DFT results

* PdTe2 (Pnma, #62), neutral v_Pd center, supercell size: 24 atoms: r2SCAN near-Fermi-level density of states (DOS, window half-width ≈ 0.4 eV) 0.457 states/eV per atom
* HfTaNb2S8, Se_S center (next to 2 Nb and 1 Ta) in a sheet, 1-in-24 replacement: r2SCAN near-Fermi-level density of states (DOS, window half-width ≈ 0.4 eV) 0.369 states/eV per atom
* hexagonal Ti5Si3: rev-vdW-DF2 near-Fermi-level density of states (DOS, window half-width ≈ 0.4 eV) 0.715 states/eV per atom
* C14 Be2W, neutral v_Be center (site 1 of 2), supercell size: 36 atoms: PBEsol near-Fermi-level density of states (DOS, window half-width ≈ 0.4 eV) 0.293 states/eV per atom
* GaB4P5 (R3m, #160): r2SCAN-L near-Fermi-level density of states (DOS, window half-width ≈ 0.4 eV) 0.070 states/eV per atom
* SrPd2GaSi (P4/nmm, #129), neutral v_Pd center (4-fold site), supercell size: 40 atoms: r2SCAN near-Fermi-level density of states (DOS, window half-width ≈ 0.4 eV) 0.527 states/eV per atom
* Ge3Si2C (I-4m2), neutral Ge vacancy (next to 4 Si), 54-atom cell: GFN1-xTB (tight binding) near-Fermi-level density of states (DOS, window half-width ≈ 0.4 eV) 0.182 states/eV per atom
* Ru2Rh3Co5 (P3m1, #156), Fe_Co center (site 5 of 5), 20% Fe-doped: PBEsol+SOC near-Fermi-level density of states (DOS, window half-width ≈ 0.4 eV) 1.242 states/eV per atom, M_tot per cell 9.378 Bohr magnetons, largest on-site spin moment 2.325 Bohr magnetons, maximum on-site orbital magnetic moment (absolute value) 0.098 Bohr magnetons